First-principles data

When RbCoOs2O8 (C2/m, monoclinic) is calculated with HSE06, the theoretical energy band gap is 0.00 eV.
We ran r2SCAN on BaAu10In (Pmmm) and found that its theoretical energy band gap is 0.00 eV.
We ran HSE06 on CsIrTaO6 (Imma) and found that its theoretical energy band gap is 1.41 eV.
When AgSnSbSe3 (P21/m) is calculated with HSE06, the theoretical energy band gap is 0.91 eV.